Formula, Case, Method, Si-Sn internuclear distance across the new bond in the optimized product structure [Å], Si-H internuclear distance across the new bond in the optimized product structure [Å]
hydrogen-passivated germanium (001) surface with 2×1 periodicity, "reaction SiHSiH3(g) + H* → SiH2(SiH3)* (insertion in a surface bond) at a surface Sn atom next to Ge, 2.56 nm² cell", r²SCAN+rVV10, 2.57, 1.49